DFT results

Fe-substituted AlN in the zinc blende structure, with a Fe cation site fraction of 8.33% (0 GPa, Al44Fe4N48 quasirandom supercell, single configuration) was studied in r2SCAN (remark: not checked against measurements), where its lattice parameter a equals 4.385 angstrom.
an extra Fe atom in amorphous InGaZnO4 (charge +3, mean over cells) was studied in HSE06 on r2SCAN geometries (remark: not checked against measurements; a learned potential made the glass), where its migration barrier over 10 Å from the lowest-energy site equals 2.64 eV.
Within r2SCAN, an O atom (bonded to 2 In and 2 Ga; 3.18 Å from the defect) at interstitial H (charge +1; as a hydroxyl; nearest metals Ga at 2.4 Å, Ga at 2.4 Å, Ga at 2.4 Å, In at 2.8 Å and In at 2.9 Å) in amorphous In-Ga mixed oxide with a molar In-to-Ga ratio of 2:1 (remark: such values missed their lab check; a learned potential made the glass) is found to have a C_Q (e²qQ/h) of ¹⁷O of 1.58 MHz and a quadrupole asymmetry parameter η of 0.49.
the gas-phase abstraction Ru(cod)(CO)3 + Cl → Ru(cyclo[CH2CH2CHCHCH2CHCHCH])(CO)3 + HCl (cod: 1,5-cyclooctadiene) was studied in PBE0-D3(BJ)//ωB97X-D3(BJ) (remark: the same calculation in ωB97M-V missed its lab check on transition metals' reaction enthalpies), where its enthalpy change from reactants to products at 298 K equals -79.9 kJ/mol.
Within r2SCAN, P_Ga in 3C-GaP (total spin moment of 0 μB in the +2 charge state and 1 μB in the +1 charge state) (remark: such energies were too low in their lab check) is found to have a vertical transition energy for radiative electron capture, initial charge state +2 of 0.82 eV, a vertical excitation energy from the defect level to the CBM, initial charge state +1 of 1.52 eV, a vertical transition energy for radiative hole capture, initial charge state +1 of 0.33 eV and a vertical valence-band-to-defect transition energy, initial charge +2 of 1.03 eV.
Within r2SCAN+rVV10, a single Ti adatom on 1L-MoSe2 (remark: the program warned about an electronic state) is found to have a minimum adatom–Se distance in the ground-state adsorption geometry of 2.49 angstrom, a height h at the preferred adsorption site, above the top atom of the clean surface of 1.58 angstrom, a QTAIM (Bader) charge at the minimum-energy site of 1.00 e and an absolute Hirshfeld spin moment of the adatom at its most stable site of 2.30 μB.
H-decorated O vacancy near the interface of amorphous HfO2 on amorphous InGaZnO4 (at a depth of 2.0 Å in amorphous InGaZnO4 from interface 2) was studied in HISS (remark: one site in one model; the glass itself may hold the carrier; the passivant doesn't stay bonded at the defect; includes a wider rearrangement of the stack; its depth differs with its charge; the same calculation in HSE06 missed its lab check), where its +3/+1 CTL referenced to the VBM of amorphous InGaZnO4 equals 3.46 eV.
The (Hf_Al–Mg_Al) defect complex in theta-Al2O3 (charge +1, spin 1/2, on the Al site with 6 O at a mean 1.93 Å and the Al site with 6 O at a mean 1.93 Å, about C1 symmetry, nucleus: O with 3 Al at 1.77 to 1.87 Å, 2.6 Å from the atom with the most spin) was studied in r2SCAN on HSE06 geometries (remark: HSE06, which gave the structure, may spread the hole too far), where its ¹⁷O quadrupole coupling constant equals 3.16 MHz and its Voronoi spin population of the atom equals 0.083 electrons.
Zn_Ga at an a-type edge threading dislocation in GaN (P63mc, hexagonal) (Burgers vector 1/3⟨11-20⟩, line along [0001], glide plane (1-100), core structure: 5/7 ring, one defect per 10.4 Å of line) was studied in r2SCAN, where its d_NN(Zn) at the dislocation core, q = +1 equals 1.88 angstrom, its Löwdin charge on Zn at the dislocation core in charge state +1 equals 1.46 e, its distance of the lowest-energy site from the dislocation core centre, charge state +1 equals 1.4 angstrom and its Voronoi excess volume, before segregation, of its most favourable core site at charge +1 equals 13.2 %.
the transition state of the gas-phase oxidative addition Mo(CH2CHCH2)Cp(CO) + CH4 → MoH(CH2CHCH2)(CH3)Cp(CO) (along the singlet reaction coordinate) was studied in ωB97X-D3(BJ), where its r(C–H) for the bond being broken equals 1.55 angstrom, its Mayer bond order for the C-H bond being cleaved equals 0.29, its r_Mo–C (forming bond) equals 2.29 angstrom, its MBO(Mo···C) for the bond being formed equals 0.77, its r_Mo–H (forming bond) equals 1.69 angstrom and its MBO(Mo···H) for the bond being formed equals 0.52.
Within rev-vdW-DF2, the band of the antisymmetric C-H stretch of CH2 bonded to C and Ir (one mode per cell) at the reacting site before the step Et* + H* → C2H6 (earlier: C2H6 dissociates at a bond to H) on clean Ir(111) (in-plane cell area of 1.0 nm²) is found to have an avg. bond length (stretching bonds) of 1.102 angstrom.
Within r2SCAN+rVV10, Au6 adsorbed on single-layer 1T-PtSe2 (best structure from the search, no reaction with the substrate) (remark: this method missed its lab check) is found to have an energy per atom to break the cluster up completely into isolated adatoms on the surface of 1.06 eV, a dissociation energy for loss of one atom as an isolated adatom of 1.65 eV, an energy per metal atom referenced to the bulk phase of the metal of 1.20 eV, an average energy per atom needed to remove all atoms of the cluster from the surface to vacuum as free atoms of 2.62 eV, an energy cost of dividing into two surface-bound clusters with 4 and 2 atoms of 2.07 eV and an energy cost of dividing into two surface-bound clusters with 3 and 3 atoms of 1.94 eV.
Within r2SCAN, interstitial O paired with Mn substituting for Co in Co (Fm-3m, cubic) (N = 108 sites, r = 3.98 Å, 1 common host neighbour, neighbours of O: 6 Co, moments aligned parallel) is found to have a shortest O-Co interatomic distance of 1.92 angstrom.
The (N_O–Cu_i) defect complex in monoclinic HfO2 (charge -1, spin 1/2, on the O site with 4 Hf at a mean 2.20 Å, about C1 symmetry, nucleus: Hf with 7 O at 2.03 to 2.29 Å, 4.3 Å from the atom with the most spin) was studied in HSE06 (remark: this charge is never the stable one), where its Voronoi spin population of the atom equals 0.016 electrons, its PAW-sphere s spin population of the atom equals 0.001 electrons, its local p-channel spin population (PAW-sphere projection) equals 0.001 electrons and its N_d↑ − N_d↓ in the atom's PAW sphere equals 0.015 electrons.
The (La_Hf–W_Hf) defect complex in ZrHfO4 (Pc, monoclinic) (ordered alloy, lowest-energy configuration for each charge state) was studied in HSE06 (remark: the supercell may bias an open shell's anisotropy; not checked against measurements), where its lowest principal value of the defect elastic dipole, q = -1, Fermi energy at the valence-band maximum (expansion positive) equals 12.0 eV, its intermediate principal value of the elastic dipole tensor (positive = expansive) for charge state -1, Fermi level at the VBM equals 15.5 eV and its largest principal value of the elastic dipole tensor in charge state -1 with the Fermi level at the VBM (positive for lattice expansion) equals 21.5 eV.
the reaction H2O* → OH* + H* on Si-terminated IrSi(011) (axes b < a < c) precovered with 5.1 OH per nm² (in-plane cell area 1.57 nm²) was studied in harmonic transition-state theory on r2SCAN+rVV10//rev-vdW-DF2 (remark: the same calculation in rev-vdW-DF2 missed its lab check on clean surfaces' barriers), where its log10 of the rate constant of the forward reaction in s⁻¹ at 200 °C equals 3.3, its log10 of the rate constant of the forward reaction in s⁻¹ at 300 °C equals 5.0, its log10 of the rate constant of the forward reaction in s⁻¹ at 400 °C equals 6.2 and its log10 of the reactive sticking coefficient at 300 °C, neglecting site blocking by the layer equals -4.8.